Simulation summary

Al2Se2S (space group P1) was studied in DFT-PBEsol (remark: doubtful: it relaxed to a cell whose proportions differ from the given one's by over 8%), where its volume equals 23.5 Å³/atom. A Pt substitutional on Mo (Pt(Mo)) in MAX-phase GaMo2C (1 in 16) was studied in HISS, where its density of states within about 0.4 eV of the Fermi level equals 0.366 states/eV per atom. Within OFR2, a (010) slab of Pd3MgP (about 8 Å thick (on the ordered crystal's own axes), with Hg for the outermost Mg) is found to have a work function of 4.62 eV. Pd6Ca8Sr (space group R-3) was studied in SCAN+rVV10, where its theoretical band gap equals 0.00 eV. A neutral Br vacancy (site 1 of 3) in AgPbBr3 (space group Pm) (35-atom cell) was studied in LC-ωPBE (remark: doubtful), where its theoretical widest gap near the Fermi level equals 5.791 eV. Within DFT-HSE06, a B substitutional on Si (B(Si)) (site 1 of 2) in δ′-SrSiO3 (1 in 8) is found to have a lattice constant a of 7.477 Å, a lattice constant b of 6.041 Å, a lattice constant c of 13.49 Å, a mean distance from the doped site to its 4 nearest neighbours of 1.473 Å and a change in volume per atom of -1.697 %. GeSi12C3 (space group P1) was studied in DFT (LDA), where its density of states within about 0.4 eV of the Fermi level equals 0.118 states/eV per atom. Experimentally, S (native sulfur, Fddd) has a band gap of 2.6 eV (approximate). S (space group C2/c) was studied in PBEsol+D3(BJ), where its theoretical band gap equals 0.96 eV.